Computed values

1. NaAuCo₂O₄ (C2/m, monoclinic): DFT-r2SCAN (remark: doubtful: the cell and its end members may not have kept one structure) ΔH_mix relative to AuCoO₂ (P63/mmc) and NaCoO₂ (P63/mmc) 95.15 meV/atom